Au2 In1 Mg7 (I4/mmm, no. 139), (101)-oriented surface by DFT-r2SCAN → surface energy σ 0.86 J/m2
Ho2 In1 (P6_3/mmc, no. 194), (10-10)-oriented surface by DFT-r2SCAN → WF 3.22 eV
ordered In0.875Ga0.125As (P-4m2, no. 115) by HSE06+D3 → calculated E_gap 0.67 eV
ordered PbZr0.5Ti0.5O3 (I4mm, no. 107) by DFT-HSE06 → calculated minimum direct band gap 3.95 eV, calculated band gap in the presence of spin-orbit coupling 3.12 eV, ρ 7.93 g cm⁻³, energy relative to competing phases 41 meV per atom
Ce2 Co15 Ga2 (R-3m, no. 166), (21-31)-oriented surface by DFT-r2SCAN → surface energy σ 2.00 J/m2
ordered Hg0.25Zn0.75Te (Pmn2_1, no. 31) by evGW0 from r2SCAN → lowest direct quasiparticle bandgap at the evGW₀ level 1.93 eV
δ3-molybdenum mononitride by DFT-r2SCAN → ρ 9.09 g cm⁻³, cohesive energy per atom 5.72 eV/atom, Fermi-level density of states 0.34 per eV per atom; vs lab value: MoN (phase not stated): density = 9180 kg/m³
Co1 Fe1 Sn4 (I422, no. 97) by DFT-r2SCAN → mean atomic volume 19.0 A^3/atom